Simulation summary

Task: estimate the CCSD(T)//ωB97X-D3(BJ) result for the gas-phase dissociative electron attachment e⁻ + c-C4H2F4 → C4H2F3 (SMILES F[C]1C=CC1(F)F) + F⁻ (parent molecule: 3,3,4,4-tetrafluorocyclobutene) (remark: not checked against measurements).
Answer: thermodynamic threshold (T = 0 K) 1.58 eV

Task: estimate the transition-state theory on optB88-vdW//r2SCAN+rVV10 result for the reaction [C6H6N]* + Ru(tmm)(CO)3 → [C6H6N]Ru(tmm)(CO)2* + CO (Ru(tmm)(CO)3 = tricarbonyl(trimethylenemethane)ruthenium) at a full inhibitor layer of aniline (bound by aniline + OH* → C6H6N* + H2O; 3.8 per nm²), less one molecule per cell, on disordered RuO2 layer on Ru(0001), with 3.8 OH per nm² (a model of ruthenium's native oxide) (1.57 nm² surface unit cell, gas-phase pressure of 10 Pa) (remark: not checked against measurements; a spectator ligand has slipped on or left its metal; from a constrained structure, not a true saddle; its electronic state is in doubt; one patch of a glass that a learned potential made; the true top may be higher; with estimated vibrations).
Answer: log10 of the site-normalized net reaction rate in s⁻¹ at 150 °C, with competing channels neglected -20.7, log10 of the site-normalized net reaction rate in s⁻¹ at 250 °C, with competing channels neglected -16.9 and log10 of the site-normalized net reaction rate in s⁻¹ at 350 °C, with competing channels neglected -14.4

Task: estimate the r2SCAN + spin-orbit coupling + a Boltzmann size-effect model result for AuGa2 (space group Fm-3m) (averaged over orientations, single crystal with fully diffuse surfaces) (remark: not checked against measurements; its bulk resistivity comes from a calculation that missed its lab check).
Answer: resistivity of a 5 nm wide square wire at 295 K 33.4 uOhm cm, resistivity of a 10 nm wide square wire at 295 K 22.1 uOhm cm, resistivity of a 20 nm wide square wire at 295 K 16.4 uOhm cm and resistivity of a 50 nm wide square wire at 295 K 13.0 uOhm cm

Q: What does r2SCAN + T-matrix and Boltzmann transport give for substitutional vanadium on the Si site in 4H-carborundum (4H structure, k site of the Si sublattice, defect charge -1, 2 unpaired spins, 1E20 defects/cm3, scattering by free electrons and holes omitted) (remark: this method missed its lab check on dopants that give free carriers; the defect's scattering is probably a little low; leaves out scattering by the defect's spin or reorientation)?
A: The mean phonon-defect scattering rate τ⁻¹ at 2 THz from the force-constant perturbation VK alone is 0.14 ns⁻¹, the mean phonon-defect scattering rate τ⁻¹ at 3 THz from the force-constant perturbation VK alone is 0.74 ns⁻¹, the mean phonon-defect scattering rate τ⁻¹ at 4 THz from the force-constant perturbation VK alone is 2.8 ns⁻¹, the mean phonon-defect scattering rate τ⁻¹ at 6 THz from the force-constant perturbation VK alone is 62 ns⁻¹, the mean phonon-defect scattering rate τ⁻¹ at 8 THz from the force-constant perturbation VK alone is 120 ns⁻¹ and the mean phonon-defect scattering rate τ⁻¹ at 12 THz from the force-constant perturbation VK alone is 47 ns⁻¹.

Task: estimate the HSE06 result for F on N's site next to F on N's site in wurtzite GaN (space group P63mc) (in its lowest form at each charge) (remark: the pair may not be bound; not checked against measurements).
Answer: relaxation volume of the defect with charge +4, electron chemical potential at the VBM 16.6 Å^3, V_rel (q = +4, EF = CBM) 41.0 Å^3, slope of defect formation energy vs. (001) biaxial tensile strain, charge state +4, Fermi level at VBM -439 meV/%, rate of change of the formation energy with uniaxial-stress tensile strain along [100], q = +4, Fermi energy at the valence band edge, lowest value over orientations -160 meV/% and maximum strain derivative of the defect formation energy over orientations, uniaxial tension along [100], charge state +4, Fermi level at the VBM -144 meV/%

Q: What does HSE06 ΔSCF on r2SCAN+rVV10 geometries give for an N atom (in C6H18N3Zr; bonded to 2 C and Zr) of the adsorbed product of the step O-H* + Zr(NMe2)4 → O-Zr(NMe2)3* + HNMe2 on hydroxylated monoclinic HfO2(-111) surface (2.3 terminal OH/nm², 2.3 bridging OH/nm²) (coverage 0.76 × 10¹⁴ cm⁻²) (remark: its lab check passed, but had no case like this; the product may have lower forms)?
A: The BE(N 1s) relative to E_vac of the surface prior to adsorption (single-line experimental calibration) is 402.75 eV.

Task: estimate the r2SCAN + spin-orbit coupling result for LiLaGe2 (space group Pnma) (r2SCAN structure, axes b < a < c).
Answer: G/A (ballistic) across (111) 0.191 ×10¹⁵ S/m²

Q: What does scalar-relativistic PBE0 give for a single gas-phase pair of neutral Si and Cl atoms (most stable electronic state found, E = 0 for the dissociated atoms) (remark: not checked against measurements)?
A: The interaction energy at a separation of 0.125 Å is 11897.0 eV, the interaction energy at a separation of 0.15 Å is 8693.4 eV, the interaction energy at a separation of 0.2 Å is 5031.1 eV, the interaction energy at a separation of 0.25 Å is 3161.9 eV, the interaction energy at a separation of 0.3 Å is 2138.1 eV and the interaction energy at a separation of 0.35 Å is 1543.5 eV.

Q: What does scalar-relativistic ωB97M-V give for a single gas-phase pair of neutral F and Ge atoms (lowest electronic state found, head-on collision, vs. center-of-mass energy) (remark: not checked against measurements)?
A: The distance of closest approach at 1 eV is 1.308 Å, the distance of closest approach at 3 eV is 1.267 Å, the distance of closest approach at 10 eV is 1.171 Å, the distance of closest approach at 30 eV is 1.030 Å, the distance of closest approach at 100 eV is 0.830 Å and the distance of closest approach at 300 eV is 0.616 Å.

Q: What does rev-vdW-DF2 give for single Ag atom on unsupported 1H-phase TaS2 monolayer with one Ta atom removed (at its most stable site)?
A: The normal distance to the central plane of the 2D layer is 0.21 Å, the Bader charge of Ag is 0.37 e, the site-projected moment of Ag (Hirshfeld scheme) is 0.00 Bohr magnetons, the total spin moment of the cell is 0 Bohr magnetons, the minimum Ag–S distance is 2.45 Å and the minimum Ag–Ta distance is 3.09 Å.

Task: estimate the ωB97M-V//ωB97X-D3(BJ) result for the gas-phase dissociation SiMe2(iPr)⁺ → SiMe(iPr) + CH3⁺ (remark: not checked against measurements).
Answer: energy change on dissociation at 0 K 6.40 eV

Task: estimate the harmonic transition-state theory on r2SCAN+rVV10//rev-vdW-DF2 result for SiH2F* → SiH2* + F* on the Si-terminated NbSi2(10-12) surface (remark: the same calculation in rev-vdW-DF2 missed its lab check on barriers; the surface itself rearranges).
Answer: log10(kf/s⁻¹) at 200 °C 8.2, log10(kf/s⁻¹) at 300 °C 8.9, log10(kf/s⁻¹) at 400 °C 9.4 and log10(k_rev/s⁻¹) at 300 °C, per site at unit coverages 7.5

Q: What does r2SCAN give for Si substituting for Cu at the (101)[010] symmetric tilt grain boundary in θ-CuAl2 (most stable site, one solute atom per 0.92 nm²) (remark: a lower structure of the clean boundary exists)?
A: The distance between the silicon solute and its closest copper neighbor is 2.40 Å, the distance between the silicon solute and its closest aluminum neighbor is 2.53 Å and the Si solute Voronoi volume is 13.9 Å^3.

Task: estimate the ωB97M-V/C-PCM//B3LYP-D4 result for the splitting of the Si–N linkage of Si(OH)3-NH2 (a molecular model of silicon nitride) by a pair of HF molecules in aqueous media (with 3 extra water molecules treated explicitly, 1 mol L⁻¹ preassembled etchant, via an associative pathway) (remark: this method missed its lab check; ωB97M-V's Si-N barriers are far below those from measured etch rates).
Answer: Δ‡G at 25 °C (greatest increase from the reactants or any preceding local minimum) 14.1 kJ mol⁻¹ and log10 of the per-bond transition state theory rate in s⁻¹ at 25 °C with 1 M preformed etchant complex 10.3

Task: estimate the r2SCAN+rVV10//rev-vdW-DF2 result for chd adsorbed on Mo/N-terminated β-Mo2N(001) (chd: 1,3-cyclohexadiene) (remark: the same calculation in rev-vdW-DF2 missed its lab check).
Answer: adsorption energy (negative values indicate binding) -3.02 eV and formation energy relative to CH4(g) and H2(g) 4.38 eV

Q: What does HSE06 give for NiPdGe (space group P4/nmm) (r2SCAN structure)?
A: The average Fermi velocity is 8.44 ×10⁵ m/s.